Relaxed structures from a DFT study of a Ga vacancy near the interface of Al2O3 on In0.5Ga0.5As(110)

They can include metastable forms and reference structures, such as a clean host or a free molecule. Learned potentials proposed many of the starting structures, and made any amorphous part.

A periodic cell (Al60As54Ga29H4In24O90, net moment 1 μB), relaxed in r2SCAN:
261
Lattice="11.849 0 0 0 12.4576 0 0.4713 -0.3127 30.4117" pbc="T T T"
As 1.63 4.146 0.127
As 1.594 8.258 0.171
As 7.34 8.278 0.164
As 1.607 0.001 0.31
As 7.797 4.163 0.426
Ga 3.063 6.219 0.47
Ga 9.047 1.916 0.629
Ga 8.877 6.471 0.651
Ga 8.917 10.043 0.715
Ga 2.704 10.318 0.811
As 7.703 12.296 0.786
Ga 2.737 2.117 0.856
H 8.51 12.313 2.068
In 0.198 4.156 2.34
In 0.247 8.244 2.428
In 6.082 4.194 2.48
In 6.034 8.235 2.453
In 0.141 12.378 2.497
As 4.426 2.143 2.616
As 10.463 2.054 2.602
As 4.402 6.194 2.563
As 10.41 6.224 2.553
As 4.375 10.278 2.6
As 10.416 10.263 2.636
In 5.811 12.421 2.676
As 1.699 -0.035 4.628
Ga 8.963 2.047 4.598
As 1.664 4.149 4.564
As 7.624 4.133 4.603
Ga 3.096 6.185 4.644
Ga 8.999 6.211 4.625
As 1.707 8.246 4.612
As 7.596 8.268 4.582
Ga 8.958 10.342 4.647
As 7.567 -0.029 4.651
Ga 3.032 2.082 4.69
Ga 3.04 10.332 4.687
As 10.346 2.046 6.638
In 11.942 -0.029 6.706
In 6.026 4.125 6.704
In 11.93 4.138 6.66
As 4.42 6.191 6.719
As 10.319 6.202 6.715
In 6.018 8.268 6.693
In 11.913 8.275 6.657
As 4.422 10.351 6.725
As 10.327 10.362 6.699
In 6.006 -0.017 6.764
As 4.403 2.06 6.753
Ga 8.993 2.054 8.697
As 1.645 8.284 8.743
As 1.658 -0.017 8.815
As 7.606 -0.02 8.831
Ga 3.026 2.062 8.829
As 1.648 4.128 8.776
As 7.601 4.124 8.804
Ga 3.011 6.216 8.752
Ga 8.954 6.205 8.796
As 7.598 8.289 8.792
Ga 3.02 10.353 8.764
Ga 8.968 10.364 8.768
As 10.395 2.049 10.76
As 4.37 6.25 10.809
As 4.337 10.345 10.841
As 10.329 10.358 10.829
In 5.936 -0.056 10.888
As 4.384 2.055 10.905
In 5.945 4.177 10.874
In 11.97 4.172 10.926
As 10.335 6.211 10.869
In 6.003 8.301 10.892
In 11.946 8.287 10.866
In 11.984 -0.068 10.972
As 8.175 2.064 11.841
Ga 3.052 6.198 12.895
As 1.697 8.293 12.937
Ga 2.998 10.423 12.93
Ga 8.977 10.37 12.896
As 7.528 -0.038 13.012
Ga 3.018 2.02 12.987
As 1.7 4.117 13.008
As 7.541 4.192 13.009
Ga 9.035 6.213 12.982
As 7.615 8.27 12.977
As 1.543 0.028 13.169
As 4.532 10.414 14.86
As 10.35 10.56 14.881
As 10.486 6.085 14.987
As 4.39 6.165 14.967
In 11.869 8.408 14.956
As 4.397 2.024 15.14
In 11.879 3.736 15.057
In 5.979 8.239 15.05
In 11.492 0.642 15.193
In 6.005 4.061 15.226
In 6.154 0.033 15.346
Ga 2.588 6.425 16.651
Ga 2.958 10.325 16.718
As 1.558 -0.069 16.932
As 8.077 3.707 16.872
Ga 8.922 10.229 16.864
Ga 2.791 2.032 17.046
Ga 9.014 5.967 16.968
As 7.588 8.032 17.145
As 1.367 8.464 17.133
As 1.484 4.248 17.285
As 7.804 -0.07 17.392
Ga 9.913 1.485 17.374
H 3.908 10.45 17.98
H 7.41 3.674 18.245
O 3.565 6.613 18.303
O 10.333 9.977 18.267
O 10.934 2.772 18.494
O 3.439 1.431 18.913
O 10 5.491 18.851
O 10.486 0.463 19.078
O 5.014 4.041 19.116
Al 11.391 4.418 19.099
Al 11.01 11.306 19.196
Al 2.137 0.129 19.282
Al 3.808 5.253 19.368
Al 3.871 7.822 19.548
O 5.171 9.008 19.549
Al 7.057 8.414 19.589
Al 9.754 9.075 19.701
O 8.061 9.845 19.678
O 0.809 11.151 19.737
O 8.783 7.63 19.847
Al 11.222 1.813 20.017
Al 4.056 2.664 19.999
O 6.287 11.549 20.052
O 2.81 4.059 20.237
Al 9.025 5.997 20.232
O 1.143 1.327 20.303
O 2.315 8.342 20.342
Al 4.876 10.589 20.317
O 3.222 11.262 20.257
O 5.963 2.276 20.416
Al 6.27 3.993 20.375
O 0.733 5.672 20.409
O 7.37 5.362 20.511
O 4.546 6.474 20.486
Al 1.91 10.086 20.538
O 11.3 8.515 20.653
Al 6.336 0.651 20.762
O 10.971 3.587 20.765
O 10.086 10.719 20.752
Al 8.123 11.168 20.761
Al 0.805 7.369 20.887
O 8.07 0.497 21.107
O 6.712 7.923 21.367
Al 1.686 4.586 21.495
Al 5.95 6.298 21.583
O 10.692 1.165 21.707
O 3.583 2.127 21.69
Al 1.898 1.757 21.823
O 5.469 4.48 21.904
O 9.837 5.913 21.869
Al 11.196 9.928 21.962
O 5.27 0.385 22.085
O 4.998 10.158 22.091
Al 9.029 1.38 22.239
O 1.205 9.94 22.153
Al 10.221 4.183 22.254
O 7.776 10.456 22.389
O 1.169 3.175 22.539
Al 6.474 9.223 22.532
O 8.759 3.115 22.613
O 2.644 5.418 22.717
O 0.584 7.055 22.703
O 1.442 0.473 22.985
Al 4.849 1.946 23.009
Al 10.643 7.13 22.996
Al 11.495 0.396 23.077
O 5.207 6.578 23.153
O 10.434 8.858 23.169
Al 4.777 11.573 23.235
Al 4.347 5.006 23.331
O 11.049 11.217 23.292
O 8.951 0.41 23.72
O 11.147 4.366 23.733
Al 1.981 9.642 23.716
O 2.906 8.159 23.821
O 6.469 1.937 23.902
Al 1.978 6.599 23.91
Al 7.969 11.354 23.945
Al 7.608 3.277 24.114
O 4.299 3.398 24.054
O 3.234 10.861 24.14
O 4.112 0.706 24.167
O 6.154 8.713 24.169
O 6.272 11.652 24.195
Al 0.485 2.976 24.316
O 11.201 1.535 24.385
Al 4.544 7.631 24.394
Al 2.37 0.554 24.508
O 6.94 4.739 24.647
O 10.144 6.699 24.624
Al 10.728 10.012 24.59
O 3.621 6.01 24.909
O 0.709 9.658 24.909
O 2.085 2.225 24.977
O 8.872 10.238 24.951
Al 9.516 1.255 25.238
Al 6.007 0.628 25.288
Al 11.25 5.322 25.271
O 8.836 2.899 25.352
O 0.924 6.383 25.389
Al 3.715 2.787 25.594
O 12.107 3.827 25.875
Al 6.569 8.504 25.89
O 7.731 0.446 25.971
Al 3.348 11.008 25.976
O 2.075 -0.22 26.052
O 7.54 7.006 26.065
O 4.835 8.171 26.117
Al 9.291 7.025 26.157
O 5.03 1.791 26.348
Al 6.867 5.305 26.277
O 4.952 11.469 26.315
O 10.785 10.316 26.362
Al 3.798 5.604 26.644
O 3.008 3.983 26.753
O 10.21 5.638 26.766
O 2.535 9.697 26.825
Al 0.666 9.939 26.764
Al 8.997 10.091 26.782
O 10.099 1.402 26.889
O 7.149 9.812 26.921
O 5.392 5.428 27.076
Al 1.196 6.814 27.137
Al 8.999 3.041 27.155
Al 1.338 3.663 27.277
O 9.466 8.364 27.286
O 2.914 6.955 27.432
O 7.749 4.305 27.473
Al 3.755 8.555 27.514
O 12.159 8.271 27.578
Al 7.936 0.333 27.736
Al 5.776 10.726 27.7
Al 1.775 0.304 27.834
O 0.96 1.96 27.825
O 0.752 5.274 27.953
O 0.509 11.444 27.962
O 9.09 11.455 27.98
Al 4.975 1.205 28.097
Al 11.101 1.845 28.249
O 6.298 -0.13 28.311
O 3.41 0.54 28.26
O 8.046 1.988 28.273
O 10.417 3.496 28.32
Al 10.866 5.202 28.358
O 4.752 9.573 28.481
Al 10.68 8.248 28.625
Al 6.955 3.326 28.843
Al 10.736 11.473 28.791
O 5.434 2.576 29.029
O 10.512 6.6 29.356
O 10.701 0.699 29.506
O 10.589 9.806 29.496
H 4.607 5.917 29.735

A periodic cell (Al60As54Ga29H4In24O90, charge -3), relaxed in r2SCAN:
261
Lattice="11.849 0 0 0 12.4576 0 0.4713 -0.3127 30.4117" pbc="T T T"
As 1.631 4.117 0.142
As 1.606 8.238 0.184
As 7.368 8.279 0.171
As 1.614 12.429 0.315
As 7.811 4.175 0.448
Ga 3.073 6.189 0.485
Ga 9.069 1.931 0.657
Ga 8.901 6.475 0.676
Ga 8.937 10.057 0.724
Ga 2.72 10.293 0.837
As 7.717 12.304 0.791
Ga 2.735 2.086 0.878
H 8.511 12.32 2.081
In 0.212 4.125 2.375
In 6.09 4.163 2.522
In 0.261 8.22 2.455
In 6.051 8.206 2.472
In 0.151 12.353 2.518
As 10.468 2.029 2.636
As 4.43 2.107 2.624
As 4.408 6.165 2.575
As 10.424 6.198 2.57
As 4.382 10.245 2.622
As 10.423 10.239 2.649
In 5.825 12.388 2.717
As 1.664 4.099 4.592
As 7.624 4.081 4.638
As 1.707 8.199 4.638
As 7.599 8.216 4.601
As 1.698 12.373 4.644
Ga 3.036 2.032 4.72
Ga 8.975 1.995 4.669
Ga 3.1 6.135 4.675
Ga 9.005 6.158 4.662
Ga 3.044 10.283 4.732
Ga 8.964 10.29 4.684
As 7.569 12.377 4.687
As 10.317 1.975 6.723
In 11.92 4.051 6.708
As 4.417 6.12 6.739
As 10.317 6.129 6.74
In 6.016 8.198 6.734
In 11.908 8.21 6.703
As 10.316 10.297 6.733
In 11.931 12.373 6.739
As 4.401 1.991 6.769
In 6.034 4.053 6.776
As 4.418 10.283 6.764
In 6.011 12.373 6.833
As 1.63 4.045 8.809
Ga 2.999 6.113 8.793
As 1.635 8.196 8.783
As 7.597 8.196 8.811
Ga 3.006 10.271 8.832
Ga 8.939 10.3 8.831
As 1.651 12.349 8.825
As 7.586 -0.083 8.89
Ga 3.011 1.979 8.863
Ga 9.046 1.963 8.9
As 7.597 4.015 8.856
Ga 8.942 6.099 8.854
As 4.389 6.081 10.81
In 11.827 -0.019 10.889
As 4.393 1.954 10.906
In 11.822 3.907 10.896
As 10.291 6.073 10.916
In 5.96 8.171 10.899
In 11.846 8.189 10.867
As 4.392 10.268 10.863
As 10.276 10.285 10.882
In 6.026 4.027 11.023
As 10.137 1.945 11.065
In 6.01 12.336 11.058
Ga 8.761 5.992 12.937
Ga 3.003 6.082 12.852
As 1.657 8.174 12.894
Ga 8.72 10.361 12.873
As 1.66 12.307 12.947
As 7.662 0.079 13.022
Ga 3.03 1.935 13.001
As 7.657 3.83 13.026
As 1.653 4.008 12.951
As 7.548 8.159 12.971
Ga 3.049 10.251 12.954
As 10.22 1.965 14.835
In 11.723 8.164 14.822
As 10.213 10.25 14.81
In 11.747 -0.081 14.906
As 10.298 5.997 14.911
In 5.954 4.035 15.007
As 4.269 6.079 14.965
In 5.917 8.125 15.044
As 4.429 10.275 15.047
As 4.417 1.909 15.123
In 11.91 3.89 15.056
In 6.233 -0.111 15.23
Ga 2.49 6.336 16.645
Ga 2.697 9.926 16.756
Ga 8.94 5.979 16.944
Ga 8.929 10.269 16.893
Ga 2.792 1.919 16.976
As 7.83 3.793 16.987
As 1.588 12.2 16.991
Ga 9.553 1.788 17.15
As 1.011 8.185 17.101
As 7.556 8.044 17.161
As 1.455 4.141 17.322
As 7.793 -0.038 17.424
O 3.526 6.67 18.233
H 3.453 9.456 18.216
O 10.378 9.98 18.273
H 7.245 3.874 18.404
O 10.709 2.759 18.451
O 9.96 5.513 18.834
O 3.432 1.456 18.904
Al 11.28 4.358 18.981
O 10.477 0.433 19.109
O 4.968 4.122 19.082
Al 11.073 11.332 19.15
Al 2.149 0.154 19.292
Al 3.874 8.014 19.337
Al 3.795 5.372 19.361
Al 7.092 8.474 19.592
O 5.284 9.101 19.582
Al 9.787 9.129 19.72
O 8.1 9.9 19.68
O 0.842 11.179 19.799
Al 11.173 1.8 19.933
Al 4.037 2.741 19.949
O 8.821 7.689 19.872
O 6.331 11.608 20.088
O 2.818 4.139 20.23
Al 9.032 6.051 20.224
O 3.288 11.295 20.231
O 1.134 1.377 20.261
Al 6.266 4.081 20.291
O 2.342 8.399 20.339
O 5.954 2.36 20.399
O 4.568 6.635 20.384
Al 4.942 10.64 20.371
O 7.367 5.445 20.514
O 0.778 5.776 20.459
Al 1.975 10.125 20.548
Al 6.369 0.737 20.724
O 11.011 3.627 20.705
O 11.324 8.561 20.699
Al 8.175 11.251 20.724
O 10.113 10.754 20.764
Al 0.859 7.449 20.894
O 8.094 0.583 21.105
O 6.763 7.987 21.389
Al 1.692 4.662 21.476
Al 5.928 6.395 21.518
O 10.719 1.243 21.706
O 3.584 2.176 21.652
Al 1.893 1.824 21.77
O 5.433 4.571 21.834
O 9.874 5.965 21.856
Al 11.233 9.988 21.956
O 5.319 0.465 22.075
O 5.037 10.229 22.142
Al 9.061 1.457 22.224
Al 10.29 4.241 22.201
O 1.25 9.999 22.164
O 7.808 10.536 22.38
O 1.188 3.234 22.521
Al 6.526 9.285 22.535
O 8.811 3.194 22.599
O 2.65 5.474 22.725
O 0.622 7.154 22.737
O 1.47 0.538 22.953
Al 4.87 2.029 22.951
Al 10.676 7.203 22.968
Al 11.525 0.46 23.052
O 5.21 6.65 23.114
O 10.461 8.93 23.185
Al 4.825 11.666 23.244
Al 4.358 5.074 23.279
O 11.088 11.284 23.297
O 8.98 0.489 23.713
O 11.185 4.42 23.709
Al 2.013 9.706 23.717
O 2.944 8.232 23.846
O 6.512 2.042 23.869
Al 2.005 6.671 23.906
Al 8.01 11.427 23.921
O 4.331 3.468 24.019
O 4.151 0.794 24.143
Al 7.674 3.369 24.084
O 3.241 10.961 24.134
O 6.203 8.765 24.175
O 6.318 11.754 24.21
Al 0.524 3.032 24.287
O 11.241 1.591 24.375
Al 4.583 7.684 24.384
Al 2.409 0.591 24.473
O 6.989 4.811 24.641
O 10.178 6.753 24.605
Al 10.762 10.08 24.587
O 3.661 6.07 24.9
O 0.746 9.726 24.916
O 2.117 2.269 24.952
O 8.903 10.328 24.953
Al 6.099 0.777 25.232
Al 9.566 1.33 25.222
Al 11.287 5.376 25.244
O 8.884 2.975 25.339
O 0.961 6.436 25.394
Al 3.745 2.832 25.548
O 12.146 3.88 25.85
Al 6.604 8.55 25.893
O 2.102 -0.156 26.041
O 7.775 0.555 25.966
Al 3.356 11.055 25.973
O 7.578 7.054 26.069
Al 9.331 7.071 26.139
O 4.872 8.211 26.115
O 5.069 1.845 26.319
Al 6.905 5.355 26.276
O 4.958 11.457 26.32
O 10.814 10.351 26.364
Al 3.834 5.649 26.625
O 3.045 4.025 26.724
O 10.252 5.685 26.749
O 2.561 9.738 26.831
Al 0.693 9.978 26.766
Al 9.028 10.139 26.777
O 10.142 1.467 26.875
O 7.186 9.855 26.925
Al 9.037 3.091 27.147
O 5.426 5.475 27.068
Al 1.232 6.856 27.139
Al 1.374 3.704 27.251
O 9.498 8.407 27.274
O 2.951 6.997 27.426
O 7.785 4.351 27.472
Al 3.791 8.598 27.51
O 12.189 8.31 27.577
Al 7.964 0.386 27.726
Al 5.798 10.76 27.696
Al 1.803 0.354 27.819
O 0.987 2.008 27.809
O 0.793 5.309 27.945
O 0.539 11.489 27.948
O 9.12 11.511 27.964
Al 5.006 1.251 28.067
O 3.437 0.601 28.247
O 6.325 -0.085 28.286
Al 11.132 1.894 28.251
O 8.093 2.035 28.273
O 10.45 3.547 28.313
Al 10.905 5.248 28.345
O 4.797 9.592 28.491
Al 10.705 8.284 28.621
Al 6.998 3.367 28.847
Al 10.766 11.514 28.786
O 5.474 2.622 28.988
O 10.544 6.638 29.342
O 10.736 0.735 29.494
O 10.611 9.845 29.481
H 4.599 5.885 29.733

A periodic cell (Al60As54Ga29H4In24O90, charge -2, net moment 1 μB), relaxed in r2SCAN:
261
Lattice="11.849 0 0 0 12.4576 0 0.4713 -0.3127 30.4117" pbc="T T T"
As 1.595 4.068 0.157
As 1.581 8.19 0.202
As 7.364 8.244 0.173
As 1.566 12.362 0.345
As 7.823 4.124 0.427
Ga 3.043 6.136 0.494
Ga 9.079 1.887 0.647
Ga 8.897 6.441 0.678
Ga 8.928 10.037 0.722
As 7.711 12.272 0.793
Ga 2.679 2.022 0.894
Ga 2.685 10.245 0.874
H 8.487 12.285 2.095
In 0.184 4.076 2.39
In 6.078 4.105 2.499
In 0.236 8.171 2.468
In 6.037 8.153 2.469
In 0.12 12.298 2.546
As 4.403 2.058 2.621
As 4.394 6.109 2.576
As 10.4 6.149 2.588
As 4.369 10.191 2.638
As 10.445 1.978 2.653
As 10.396 10.186 2.665
In 5.802 12.342 2.711
As 1.643 4.045 4.604
As 7.595 4.025 4.639
As 1.69 8.141 4.648
As 7.571 8.157 4.613
Ga 8.944 1.94 4.679
Ga 3.017 1.979 4.724
Ga 3.084 6.077 4.678
Ga 8.976 6.102 4.673
Ga 3.026 10.227 4.741
Ga 8.934 10.232 4.691
As 1.682 12.318 4.658
As 7.541 12.321 4.691
As 10.288 1.916 6.739
In 11.893 3.991 6.711
In 5.989 8.135 6.739
In 11.884 8.146 6.704
As 10.291 10.234 6.74
In 11.903 12.314 6.732
As 4.377 1.936 6.78
In 6.011 3.995 6.78
As 4.391 6.058 6.754
As 10.289 6.068 6.756
As 4.396 10.221 6.777
In 5.982 12.316 6.83
As 1.598 3.983 8.822
Ga 2.973 6.046 8.805
As 1.605 8.128 8.795
As 7.564 8.129 8.827
Ga 2.979 10.202 8.832
Ga 8.908 10.232 8.828
As 1.635 12.287 8.811
Ga 2.986 1.923 8.867
Ga 9.013 1.902 8.913
As 7.568 3.952 8.873
Ga 8.911 6.036 8.864
As 7.56 12.31 8.889
In 11.794 -0.081 10.836
As 4.363 5.999 10.832
As 4.366 1.897 10.922
In 11.783 3.85 10.894
As 10.243 6.005 10.944
In 5.927 8.097 10.91
In 11.806 8.112 10.865
As 4.366 10.198 10.866
As 10.247 10.221 10.882
In 5.979 12.273 11.039
As 10.112 1.876 11.084
In 6.016 3.956 11.051
Ga 2.99 6.001 12.876
As 1.631 8.082 12.888
Ga 3.005 10.156 12.929
Ga 8.685 10.294 12.857
As 1.659 12.249 12.881
As 7.612 0.016 13.033
Ga 2.99 1.901 12.998
As 1.591 3.945 12.978
Ga 8.719 5.927 12.971
As 7.513 8.1 12.992
As 7.631 3.753 13.081
In 11.723 -0.129 14.761
In 11.722 8.078 14.821
As 10.219 10.175 14.77
As 10.149 1.871 15.024
As 10.246 5.947 14.956
As 4.285 6.016 14.989
As 4.335 10.157 15.049
In 5.962 3.947 15.1
In 11.852 3.852 15.093
In 5.929 8.066 15.094
In 6.029 12.238 15.127
As 4.319 1.864 15.17
Ga 2.524 6.33 16.659
Ga 2.631 9.862 16.783
Ga 8.933 10.124 16.84
Ga 2.722 2.042 17.046
As 1.519 12.163 16.967
As 7.827 -0.153 17.127
As 7.889 3.7 17.121
Ga 8.97 5.921 17.05
As 0.968 8.121 17.126
As 7.567 8.004 17.24
As 1.413 4.196 17.335
Ga 9.782 1.751 17.404
O 3.55 6.716 18.242
H 3.419 9.511 18.229
O 10.388 10.12 18.238
Al 11.448 11.517 18.482
O 10.809 2.901 18.582
H 7.363 3.836 18.567
O 10.581 0.511 18.904
O 3.41 1.543 18.88
O 9.986 5.62 18.918
O 5.02 4.188 19.072
Al 11.361 4.522 19.176
Al 2.208 0.179 19.309
Al 3.902 8.068 19.35
Al 3.86 5.438 19.382
O 5.3 9.179 19.529
Al 7.13 8.668 19.645
O 5.926 11.967 19.567
O 0.811 11.223 19.737
Al 9.884 9.366 19.758
O 8.025 10.175 19.787
Al 4.105 2.802 19.935
O 8.885 7.925 19.909
Al 11.231 1.83 19.968
O 2.855 4.203 20.213
Al 4.926 10.769 20.219
O 3.224 11.335 20.227
O 1.165 1.397 20.273
Al 6.335 4.164 20.28
Al 9.037 6.259 20.254
O 2.342 8.424 20.318
O 6.023 2.436 20.407
O 0.735 5.771 20.397
O 4.598 6.716 20.396
O 7.388 5.592 20.504
Al 1.919 10.149 20.509
Al 6.351 0.757 20.607
O 11.399 8.645 20.686
O 11.053 3.674 20.82
Al 0.861 7.468 20.858
O 10.144 10.763 20.945
Al 8.47 11.252 21.04
O 8.072 0.547 21.082
O 6.788 8.104 21.408
Al 1.714 4.7 21.458
Al 5.971 6.492 21.518
O 10.674 1.205 21.638
O 3.649 2.217 21.619
Al 1.967 1.866 21.759
O 5.476 4.645 21.804
O 9.864 6.053 21.878
O 5.38 0.497 22.027
Al 11.304 10.012 22.018
O 5.104 10.328 22
Al 9.023 1.476 22.21
Al 10.243 4.315 22.236
O 1.288 10.059 22.165
O 1.262 3.277 22.504
O 8.796 3.213 22.598
Al 6.55 9.408 22.565
O 7.85 10.635 22.574
O 2.681 5.527 22.684
O 0.64 7.151 22.698
O 1.522 0.572 22.912
Al 4.935 2.045 22.929
Al 11.577 0.481 22.973
Al 10.704 7.243 23.003
O 5.246 6.688 23.119
Al 4.811 11.696 23.141
Al 4.396 5.111 23.246
O 10.524 8.962 23.236
O 11.155 11.336 23.366
O 9.024 0.562 23.741
O 11.21 4.474 23.697
Al 2.028 9.737 23.72
O 2.952 8.258 23.829
O 6.51 2.012 23.896
Al 2.028 6.694 23.895
O 4.365 3.502 23.987
O 4.161 0.812 24.099
Al 7.651 3.338 24.102
O 3.276 10.969 24.109
Al 0.598 3.114 24.239
O 6.17 8.818 24.174
Al 7.957 11.581 24.193
O 6.213 11.708 24.187
O 11.343 1.668 24.266
Al 4.592 7.72 24.374
Al 2.424 0.641 24.456
O 7.008 4.805 24.641
O 10.19 6.776 24.622
Al 10.773 10.125 24.632
O 2.151 2.32 24.924
O 3.664 6.096 24.88
O 0.773 9.756 24.934
O 8.929 10.36 25.017
Al 9.781 1.448 25.125
Al 5.915 0.662 25.275
O 8.911 2.972 25.321
Al 11.299 5.404 25.25
O 0.974 6.459 25.384
Al 3.766 2.897 25.529
O 12.163 3.899 25.827
O 7.637 0.341 25.903
Al 6.603 8.573 25.885
Al 3.369 11.075 25.941
O 2.137 -0.114 26.019
O 7.581 7.075 26.048
O 4.874 8.226 26.115
Al 9.333 7.083 26.152
O 5.006 1.856 26.332
Al 6.914 5.373 26.266
O 4.952 11.553 26.335
O 10.836 10.332 26.418
Al 3.844 5.686 26.609
O 3.047 4.067 26.707
O 10.182 1.444 26.814
O 10.257 5.69 26.75
O 2.584 9.769 26.823
Al 0.717 9.979 26.783
Al 9.037 10.127 26.818
O 7.172 9.868 26.936
O 5.433 5.49 27.049
Al 9.039 3.097 27.118
Al 1.24 6.859 27.141
Al 1.383 3.717 27.234
O 9.496 8.398 27.308
O 2.957 7.017 27.424
O 7.798 4.362 27.456
Al 3.796 8.615 27.506
O 12.209 8.312 27.591
Al 7.927 0.349 27.657
Al 5.791 10.788 27.706
Al 1.816 0.373 27.793
O 0.994 2.019 27.778
O 0.795 5.309 27.938
O 0.561 11.513 27.939
O 9.117 11.52 27.97
Al 4.983 1.268 28.092
Al 11.139 1.887 28.221
O 8.07 2.012 28.16
O 6.309 -0.07 28.317
O 3.422 0.608 28.31
O 10.448 3.534 28.277
Al 10.906 5.24 28.345
O 4.787 9.621 28.484
Al 10.723 8.278 28.639
Al 7.012 3.353 28.816
Al 10.776 11.513 28.772
O 5.478 2.645 28.983
O 10.554 6.626 29.35
O 10.733 0.742 29.472
O 10.616 9.849 29.483
H 4.561 5.834 29.734
